## thorium protactinium nickel arsenide ThPaNi$_2$As$_2$ (space group #164)
r²SCAN results
As 4p PDOS per atom integrated over occupied states: 3.6
occupied As 4p band center relative to the Fermi level: -4.08 eV

## rubidium lead cerium sulfide (Rb2PbCe2S6) (space group C2/m, No. 12)
r2SCAN+rVV10 results
formation energy relative to the convex hull: 41 meV atom⁻¹
cohesive energy: 4.57 eV per atom
ρ: 4.15 g/cm^3
energy of formation including the spin-orbit interaction: -1.650 eV per atom

## sodium yttrium indium oxide Na$_2$YInO$_4$ (space group #10)
HSE06 results
theoretical direct gap E$_g$^dir: 4.21 eV
theoretical band gap in the presence of spin-orbit coupling: 4.11 eV

## ZnV2O6 (space group P-1)
r2SCAN shifted to the HSE06 gap results
589 nm refractive index along an indicatrix axis inclined at 26° to b: 2.32
n at 589 nm along the indicatrix axis 13° from the crystallographic c axis: 2.34
refractive index at 589 nm for light polarized at 3° to a: 2.47

## Ag$_3$AsF$_8$ (space group #21)
r2SCAN+rVV10 results
theoretical direct gap E$_g$^dir: 1.69 eV

## actinium zinc platinum oxide Ac$_2$ZnPtO$_6$ (space group #14)
r²SCAN results
V$_{zz}$ at the Zn nucleus: 0.35 ×10²¹ V/m²
Zn quadrupolar asymmetry parameter η$_Q$: 0.28
Zn quadrupolar coupling constant C$_Q$ (absolute value): 1.02 MHz
highest Zn NQR frequency: 0.302 MHz
V$_{zz}$ at the Ac nucleus: -21.4 ×10²¹ V/m²
Ac quadrupolar asymmetry parameter η$_Q$: 0.20

## thallium bromide TlBr$_2$ (space group #88)
HSE06 results
theoretical direct gap E$_g$^dir: 2.52 eV
theoretical band gap in the presence of spin-orbit coupling: 2.37 eV
theoretical smallest direct gap including spin–orbit coupling (SOC): 2.49 eV

## Fr$_2$N$_2$O$_5$ (space group #46)
HSE06 results
theoretical band gap: 4.24 eV